formula & space group & method & remark & alloy formation enthalpy from the C2/m parent compounds Zn$_2$GaMg and Zn$_2$InMg [meV atom⁻¹] \\
\hline
triclinic Zn$_4$InGaMg$_2$ & No. 2 & LDA & doubtful: it includes the strain energy of another functional's geometry & 7.926 \\
Zn8InGa3Mg4 & P-1 & LDA & doubtful: it includes the strain energy of another functional's geometry & 5.737 \\